Relaxed structures from a DFT study of interstitial Zn at the perfect screw dislocation in GaAs (F-43m)

They can include metastable forms and reference structures, such as a clean host or a free molecule. Learned potentials proposed many of the starting structures, and made any amorphous part.

The defect in the dipole's cell (As288Ga288Zn, charge -1, net moment 1 μB), relaxed in r2SCAN:
577
Lattice="21.2493 -19.6576 2.0034 20.655 19.6576 -2.0062 0 0 16.0337" pbc="T T T"
Ga 30.107 10.234 -0.962
As 13.844 9.343 -0.757
Ga 13.841 6.89 -0.684
As 27.774 9.475 -0.749
As 25.466 6.179 -0.561
Ga 16.16 10.173 -0.601
Ga 23.127 10.258 -0.565
As 16.16 12.626 -0.563
Ga 25.431 13.561 -0.587
As 18.514 6.118 -0.508
Ga 20.824 6.96 -0.488
As 20.815 9.415 -0.529
As 23.118 12.716 -0.502
Ga 18.467 13.471 -0.471
Ga 18.542 3.666 -0.364
As 18.446 15.925 -0.321
Ga 20.742 16.783 -0.289
Ga 33.872 0.324 -0.002
Ga 40.735 0.397 0.027
As 20.659 19.232 -0.018
Ga 5.79 0.484 0.116
Ga 29.846 0.658 0.318
Ga 14.122 -2.957 0.38
Ga 28.008 -2.832 0.429
As 5.688 2.923 0.386
Ga 35.986 3.607 0.461
Ga 8.003 3.697 0.618
As 11.853 -3.883 0.694
As 33.679 2.746 0.651
As 8.01 6.163 0.728
As 30.416 -6.956 0.813
Ga 11.812 -6.299 0.777
Ga 31.29 6.951 0.918
As 10.339 9.4 0.971
As 31.293 9.411 0.992
As 9.46 -6.968 1.126
Ga 10.331 6.941 1.055
Ga 32.753 -6.227 1.163
As 32.754 -3.779 1.197
As 28.934 6.28 1.228
Ga 12.673 10.166 1.209
As 12.727 2.782 1.325
Ga 28.952 3.862 1.319
Ga 26.615 10.286 1.298
As 15.02 6.085 1.365
As 17.33 9.372 1.421
As 24.298 9.452 1.424
As 26.617 12.747 1.369
Ga 14.991 13.439 1.431
Ga 7.042 -2.767 1.532
Ga 15.032 3.629 1.514
As 21.993 6.152 1.524
Ga 17.335 6.917 1.472
Ga 24.305 6.995 1.451
Ga 19.641 10.213 1.475
As 19.631 12.667 1.527
Ga 21.938 13.512 1.526
As 4.742 -3.637 1.59
Ga 35.055 -2.946 1.585
Zn 31.796 -0.699 1.611
As 26.669 2.9 1.578
As 10.711 -0.569 1.66
As 19.711 2.846 1.677
Ga 22.015 3.696 1.663
As 21.905 15.965 1.685
Ga 12.944 0.367 1.914
Ga 26.578 0.423 1.87
As 17.497 -0.458 2.018
As 35.012 -0.499 2.005
As 24.312 -0.403 1.97
Ga 2.28 0.438 2.011
Ga 19.789 0.399 1.963
Ga 37.3 0.362 2.046
As 6.959 -0.332 2.099
As 20.007 -16.811 2.304
Ga 22.307 -15.955 2.314
As 22.197 -3.696 2.277
Ga 17.57 -2.909 2.269
Ga 24.501 -2.841 2.31
As 22.283 -13.501 2.447
As 19.923 -6.992 2.438
Ga 22.234 -6.148 2.437
As 15.269 -3.756 2.401
As 37.179 2.805 2.413
Ga 4.533 3.732 2.408
Ga 17.626 -12.747 2.501
Ga 24.594 -12.663 2.516
As 17.621 -10.288 2.547
As 24.593 -10.206 2.541
Ga 19.934 -9.448 2.492
Ga 15.28 -6.209 2.54
As 15.312 -13.585 2.607
As 26.91 -6.91 2.589
As 29.256 -3.641 2.562
Ga 10.612 -2.914 2.614
Ga 26.907 -9.363 2.668
As 9.175 3.012 2.719
Ga 12.967 -9.48 2.767
As 12.97 -7.03 2.777
Ga 29.243 -6.105 2.753
Ga 32.492 3.647 2.784
Ga 29.88 0.71 2.89
As 32.477 6.111 2.857
Ga 30.114 10.246 3.049
Ga 9.076 0.608 3.068
As 11.525 6.106 3.128
As 33.93 -7.046 3.2
Ga 8.29 -6.099 3.195
Ga 31.59 -2.975 3.203
Ga 11.524 3.64 3.224
As 30.133 3.073 3.292
Ga 13.847 6.907 3.329
Ga 27.776 7.026 3.287
As 13.843 9.362 3.257
As 27.78 9.478 3.278
As 8.316 -3.628 3.367
As 25.468 6.184 3.449
Ga 16.16 10.182 3.409
Ga 23.124 10.251 3.444
As 16.155 12.635 3.448
Ga 25.427 13.552 3.413
As 18.506 6.107 3.5
Ga 20.818 6.953 3.518
As 20.811 9.409 3.478
As 23.116 12.707 3.503
Ga 18.464 13.477 3.54
As 36.232 -3.768 3.579
As 16.217 2.806 3.579
Ga 18.53 3.652 3.645
Ga 25.493 3.726 3.566
Ga 38.529 -2.914 3.705
Ga 3.546 -2.832 3.653
As 23.186 2.885 3.686
As 18.437 15.93 3.693
Ga 20.734 16.786 3.725
As 27.855 -0.338 3.871
As 38.482 -0.466 4
As 3.388 -0.393 3.996
As 20.949 -0.428 3.99
Ga 16.26 0.368 3.961
Ga 23.225 0.436 3.962
Ga 40.762 0.397 4.031
As 20.655 19.234 4.015
As 31.596 -0.624 4.079
As 13.933 -0.485 4.065
Ga 33.859 0.326 4.1
Ga 5.654 0.441 4.078
As 23.48 -16.771 4.294
Ga 18.827 -16.001 4.345
As 18.736 -3.732 4.287
Ga 21.035 -2.878 4.252
Ga 18.762 -6.185 4.437
As 25.707 -3.634 4.372
Ga 14.078 -2.93 4.387
Ga 28.026 -2.773 4.433
As 5.709 2.908 4.396
As 18.803 -13.544 4.484
As 25.763 -13.472 4.526
Ga 21.114 -12.699 4.462
As 21.107 -10.242 4.498
Ga 23.422 -9.399 4.53
As 16.453 -7.025 4.529
As 23.415 -6.941 4.466
Ga 35.973 3.61 4.482
Ga 16.458 -9.48 4.569
Ga 25.733 -6.093 4.55
Ga 14.147 -12.764 4.657
Ga 28.077 -12.65 4.693
As 14.147 -10.311 4.722
As 28.081 -10.197 4.695
As 11.745 -3.664 4.68
As 33.667 2.757 4.68
Ga 7.997 3.835 4.677
As 30.417 -6.957 4.828
Ga 11.76 -6.149 4.778
As 7.989 6.256 4.751
Ga 30.408 -9.412 4.92
Ga 31.283 6.938 4.931
As 10.342 9.414 4.978
As 31.289 9.401 4.998
As 9.452 -6.946 5.143
Ga 10.335 6.958 5.059
Ga 32.763 -6.246 5.176
As 32.783 -3.82 5.226
Ga 12.671 10.184 5.228
As 28.951 6.189 5.252
Ga 26.603 10.297 5.306
As 12.72 2.732 5.364
Ga 28.952 3.729 5.387
As 15.015 6.067 5.374
As 17.329 9.368 5.428
As 24.294 9.447 5.433
As 26.6 12.747 5.381
Ga 14.987 13.445 5.446
Ga 7.061 -2.808 5.506
Ga 15.029 3.604 5.532
As 21.987 6.153 5.532
Ga 17.331 6.91 5.48
Ga 24.299 6.989 5.461
Ga 19.642 10.211 5.483
As 19.636 12.668 5.533
Ga 21.945 13.516 5.532
As 4.748 -3.653 5.59
Ga 35.069 -2.943 5.588
As 26.64 2.925 5.592
Ga 9.039 0.557 5.673
As 19.71 2.846 5.681
Ga 22.015 3.699 5.667
As 21.916 15.972 5.689
Ga 19.772 0.396 5.939
Ga 26.718 0.481 5.863
As 17.492 -0.467 5.963
As 35.07 -0.512 6.02
As 6.832 -0.388 6.028
As 24.416 -0.382 5.98
Ga 37.326 0.353 6.042
Ga 12.847 0.327 6.129
Ga 2.286 0.439 6.061
As 20.01 -16.812 6.312
Ga 22.309 -15.96 6.319
As 22.209 -3.686 6.29
Ga 17.56 -2.914 6.263
Ga 24.514 -2.827 6.321
Ga 22.239 -6.141 6.448
As 15.261 -3.765 6.382
As 37.185 2.797 6.416
Ga 4.53 3.731 6.391
As 22.289 -13.505 6.455
Ga 17.624 -12.744 6.514
Ga 24.599 -12.66 6.525
As 24.594 -10.205 6.549
Ga 19.935 -9.443 6.504
As 19.927 -6.987 6.452
Ga 15.277 -6.218 6.535
As 15.311 -13.583 6.626
As 17.622 -10.285 6.561
As 26.912 -6.917 6.593
As 29.252 -3.622 6.563
Ga 12.961 -9.484 6.743
Ga 26.914 -9.376 6.67
As 12.96 -7.029 6.725
As 9.17 2.871 6.651
Ga 29.236 -6.084 6.757
Ga 10.61 -3.016 6.827
Ga 32.427 3.613 6.824
As 32.458 6.089 6.871
Ga 31.586 -2.891 7.139
As 10.693 -0.59 7.082
As 31.678 -0.476 7.089
As 11.509 6.103 7.13
Ga 30.107 10.235 7.056
As 33.921 -7.026 7.231
Ga 8.269 -6.107 7.215
Ga 11.48 3.641 7.199
Ga 13.841 6.893 7.331
Ga 27.767 7.035 7.264
As 13.843 9.347 7.258
As 27.772 9.479 7.271
As 8.273 -3.649 7.406
As 30.106 2.878 7.351
Ga 16.159 10.176 7.416
Ga 25.432 13.562 7.429
As 18.514 6.117 7.509
As 25.464 6.182 7.457
Ga 20.824 6.96 7.529
As 20.815 9.415 7.488
Ga 23.128 10.258 7.452
As 16.158 12.629 7.454
As 23.119 12.715 7.514
Ga 18.465 13.473 7.545
As 36.222 -3.764 7.598
As 16.243 2.809 7.594
Ga 25.483 3.725 7.605
Ga 38.516 -2.913 7.722
Ga 3.562 -2.825 7.656
As 23.174 2.885 7.692
Ga 18.542 3.666 7.652
As 18.442 15.926 7.696
Ga 20.738 16.782 7.728
Ga 23.213 0.433 7.935
As 38.448 -0.466 8.029
As 3.49 -0.382 8.015
As 20.919 -0.424 7.983
As 27.765 -0.394 7.951
Ga 33.766 0.294 8.043
Ga 16.424 0.374 7.964
Ga 40.726 0.396 8.05
As 20.655 19.231 8
As 14.183 -0.508 8.052
Ga 5.791 0.484 8.134
As 23.475 -16.768 8.307
As 18.722 -3.725 8.292
Ga 21.025 -2.873 8.256
Ga 18.827 -16.001 8.352
Ga 18.752 -6.181 8.445
As 25.691 -3.66 8.381
Ga 14.122 -2.958 8.396
Ga 29.962 0.564 8.353
As 5.689 2.924 8.403
As 18.806 -13.546 8.491
As 25.765 -13.472 8.538
Ga 21.114 -12.702 8.467
As 21.107 -10.247 8.505
Ga 23.42 -9.405 8.538
As 16.44 -7.02 8.539
As 23.41 -6.952 8.475
Ga 28.005 -2.816 8.456
Ga 35.971 3.606 8.478
Ga 16.445 -9.478 8.579
Ga 25.725 -6.111 8.556
Ga 8.004 3.698 8.634
Ga 14.126 -12.757 8.669
Ga 28.072 -12.629 8.736
As 14.124 -10.291 8.73
As 28.078 -10.181 8.72
As 11.853 -3.883 8.711
As 33.674 2.739 8.677
As 8.011 6.164 8.744
As 30.41 -6.946 8.831
Ga 11.812 -6.298 8.794
Ga 30.411 -9.405 8.931
Ga 31.286 6.951 8.937
As 10.339 9.403 8.986
As 31.292 9.411 9.009
As 9.461 -6.967 9.143
Ga 10.331 6.944 9.071
Ga 32.731 -6.172 9.185
As 32.736 -3.718 9.217
As 28.935 6.268 9.244
Ga 12.671 10.178 9.219
As 12.727 2.782 9.341
Ga 28.951 3.846 9.322
Ga 26.614 10.289 9.317
As 15.021 6.084 9.379
As 17.33 9.372 9.437
As 24.298 9.454 9.442
As 26.616 12.749 9.387
Ga 14.986 13.446 9.446
Ga 7.043 -2.767 9.548
Ga 15.032 3.628 9.529
As 21.992 6.153 9.542
Ga 17.335 6.917 9.488
Ga 24.303 6.997 9.469
Ga 19.641 10.213 9.491
As 19.632 12.667 9.542
Ga 21.939 13.512 9.542
As 4.742 -3.637 9.607
Ga 35.04 -2.935 9.601
As 26.663 2.904 9.595
As 10.711 -0.569 9.677
As 19.709 2.846 9.693
Ga 22.012 3.696 9.68
As 21.905 15.965 9.701
Ga 12.944 0.367 9.93
Ga 26.592 0.43 9.902
As 17.495 -0.458 10.034
As 34.954 -0.502 10.017
As 24.322 -0.4 9.988
Ga 2.277 0.437 10.029
Ga 19.786 0.398 9.978
As 6.96 -0.332 10.116
Ga 37.245 0.363 10.055
As 20.004 -16.811 10.323
Ga 22.305 -15.956 10.331
As 22.196 -3.695 10.294
Ga 17.569 -2.909 10.285
Ga 24.499 -2.839 10.326
As 15.269 -3.756 10.418
As 37.169 2.807 10.428
Ga 4.532 3.731 10.425
As 22.282 -13.502 10.465
Ga 17.623 -12.747 10.518
Ga 24.593 -12.663 10.533
Ga 19.933 -9.448 10.509
As 19.923 -6.992 10.455
Ga 22.233 -6.147 10.454
As 15.311 -13.585 10.624
As 17.62 -10.288 10.564
As 24.593 -10.207 10.558
As 26.909 -6.909 10.605
Ga 15.28 -6.21 10.557
As 29.261 -3.633 10.569
Ga 10.612 -2.914 10.631
Ga 26.906 -9.361 10.685
As 9.175 3.012 10.735
Ga 12.966 -9.481 10.784
As 12.97 -7.03 10.794
Ga 29.238 -6.09 10.77
Ga 32.477 3.643 10.79
Ga 30.01 0.628 10.879
As 32.474 6.108 10.874
Ga 9.077 0.608 11.085
As 11.525 6.106 11.143
Ga 30.113 10.246 11.066
As 33.924 -7.032 11.206
Ga 8.291 -6.098 11.212
Ga 31.581 -2.863 11.19
Ga 11.524 3.64 11.24
As 30.124 3.026 11.278
Ga 13.847 6.906 11.341
Ga 27.777 7.023 11.299
As 13.844 9.36 11.264
As 27.78 9.476 11.294
As 8.316 -3.628 11.384
Ga 16.16 10.182 11.424
Ga 25.427 13.553 11.43
As 18.506 6.108 11.516
As 25.467 6.187 11.466
Ga 20.817 6.954 11.535
As 20.811 9.409 11.495
Ga 23.123 10.252 11.461
As 16.156 12.636 11.46
As 23.116 12.707 11.52
As 36.226 -3.762 11.594
As 16.217 2.806 11.596
Ga 25.488 3.73 11.578
Ga 18.464 13.477 11.554
Ga 38.522 -2.912 11.721
Ga 3.546 -2.832 11.669
As 23.182 2.886 11.701
Ga 18.529 3.652 11.662
As 18.437 15.931 11.705
Ga 20.734 16.786 11.74
As 27.895 -0.322 11.877
As 38.459 -0.462 12.003
As 3.388 -0.394 12.012
As 20.946 -0.429 12.004
Ga 16.259 0.368 11.977
Ga 23.22 0.435 11.972
Ga 40.746 0.396 12.043
As 20.652 19.235 12.023
As 13.932 -0.486 12.082
Ga 33.781 0.298 12.097
Ga 5.654 0.44 12.094
As 31.559 -0.639 12.153
As 23.479 -16.772 12.311
As 18.735 -3.732 12.304
Ga 21.034 -2.878 12.268
Ga 18.82 -16.004 12.361
As 25.705 -3.635 12.387
Ga 14.078 -2.93 12.404
Ga 28.016 -2.755 12.421
As 5.709 2.908 12.412
As 18.8 -13.546 12.5
As 25.763 -13.473 12.543
Ga 21.111 -12.701 12.478
As 21.106 -10.243 12.515
Ga 23.421 -9.4 12.546
As 16.453 -7.026 12.546
As 23.414 -6.943 12.483
Ga 18.761 -6.185 12.454
Ga 35.961 3.606 12.496
Ga 16.457 -9.481 12.586
Ga 25.731 -6.093 12.565
Ga 14.143 -12.766 12.673
Ga 28.077 -12.65 12.71
As 14.146 -10.313 12.739
As 28.081 -10.198 12.711
As 11.745 -3.664 12.697
As 33.658 2.744 12.684
Ga 7.997 3.834 12.693
As 30.42 -6.957 12.84
Ga 11.76 -6.15 12.795
As 7.988 6.255 12.767
Ga 30.408 -9.411 12.936
Ga 31.284 6.935 12.942
As 10.343 9.411 12.993
As 31.288 9.399 13.015
Ga 10.335 6.956 13.075
As 9.452 -6.946 13.16
Ga 32.766 -6.243 13.19
As 32.783 -3.82 13.207
Ga 12.676 10.169 13.24
As 28.954 6.178 13.26
Ga 26.603 10.296 13.322
As 12.72 2.732 13.38
Ga 28.948 3.715 13.365
As 15.015 6.068 13.389
As 17.328 9.368 13.443
As 26.6 12.746 13.398
Ga 7.061 -2.808 13.523
Ga 15.029 3.605 13.548
As 21.987 6.153 13.549
Ga 17.331 6.91 13.497
Ga 24.299 6.99 13.477
As 24.294 9.448 13.45
Ga 19.641 10.212 13.499
As 19.635 12.668 13.548
Ga 14.991 13.44 13.462
Ga 21.945 13.517 13.549
As 4.747 -3.652 13.606
Ga 35.057 -2.958 13.611
As 26.637 2.92 13.6
Ga 9.039 0.557 13.69
As 19.71 2.846 13.698
Ga 22.015 3.699 13.684
As 21.916 15.972 13.704
Ga 26.71 0.472 13.843
As 17.49 -0.466 13.98
As 35.069 -0.51 14.001
As 6.832 -0.388 14.045
As 24.409 -0.383 13.989
Ga 19.77 0.396 13.954
Ga 12.848 0.327 14.146
Ga 2.285 0.438 14.073
Ga 37.328 0.357 14.057
As 20.006 -16.812 14.327
Ga 22.306 -15.962 14.335
As 22.208 -3.687 14.307
Ga 17.56 -2.914 14.28
Ga 24.512 -2.827 14.332
As 15.261 -3.765 14.399
As 37.184 2.8 14.429
Ga 4.53 3.729 14.407
As 22.287 -13.506 14.471
Ga 17.621 -12.746 14.53
Ga 24.598 -12.662 14.541
Ga 19.934 -9.445 14.52
As 19.926 -6.988 14.469
Ga 22.238 -6.143 14.464
As 15.308 -13.586 14.642
As 17.621 -10.286 14.578
As 24.593 -10.208 14.565
As 26.91 -6.922 14.609
Ga 15.277 -6.219 14.552
As 29.242 -3.637 14.567
Ga 26.912 -9.38 14.686
As 12.96 -7.03 14.742
As 9.17 2.87 14.668
Ga 12.961 -9.486 14.759
Ga 29.236 -6.097 14.771
Ga 10.61 -3.016 14.844
Ga 32.447 3.611 14.813
As 32.459 6.088 14.886
Ga 31.586 -2.981 15.139
As 10.694 -0.59 15.099
As 11.509 6.102 15.147
As 33.933 -7.046 15.233
Ga 8.269 -6.107 15.232
As 31.68 -0.526 15.189
Ga 11.48 3.641 15.216
Ga 27.769 7.029 15.272
As 8.273 -3.65 15.423
As 30.107 2.92 15.358
As 36.229 -3.768 15.613
As 16.242 2.811 15.612
Ga 25.489 3.722 15.617
Ga 38.523 -2.915 15.737
Ga 3.562 -2.824 15.672
As 23.178 2.885 15.709
As 27.73 -0.418 15.939
Ga 23.211 0.433 15.946
As 38.46 -0.467 16.037
As 3.489 -0.381 16.029
As 20.918 -0.424 15.998
Ga 16.424 0.375 15.981
As 14.184 -0.508 16.07
As 23.475 -16.769 16.323
As 18.722 -3.725 16.309
Ga 21.025 -2.873 16.273
Ga 18.828 -16 16.368
As 25.69 -3.664 16.398
As 18.805 -13.546 16.506
Ga 21.114 -12.702 16.483
As 21.107 -10.247 16.522
As 23.41 -6.953 16.492
Ga 18.752 -6.181 16.461
As 25.764 -13.473 16.554
Ga 16.446 -9.478 16.595
Ga 23.42 -9.407 16.555
As 16.44 -7.02 16.556
Ga 25.725 -6.116 16.572
Ga 14.127 -12.758 16.684
As 14.124 -10.291 16.747
As 28.077 -10.185 16.737
Ga 28.071 -12.632 16.753
Ga 30.411 -9.414 16.947
